Computed values

1. surface reaction RuOF4(ads) + Al(ads) → RuOF3(ads) + AlF(ads) on Ru(0001): rev-vdW-DF2 (remark: this method missed its lab check; a lower minimum lies just before the saddle; further bonds break past the saddle; the top lies below the separated reactants or products) reaction barrier referenced to the separately adsorbed reactants -0.71 eV
2. reaction of adsorbed N(CH3)2 with adsorbed HCOOH to form adsorbed HN(CH3)2 and HCOO on Mo(111): RPBE//rev-vdW-DF2 reaction barrier referenced to the separately adsorbed reactants 0.19 eV
3. reaction of adsorbed RhCl(CO)2 with adsorbed BH2 to form adsorbed Rh(CO)2 and BH2Cl on Rh(211): optB88-vdW//rev-vdW-DF2 (remark: the same calculation in rev-vdW-DF2 missed its lab check) reaction barrier referenced to the separately adsorbed reactants 0.79 eV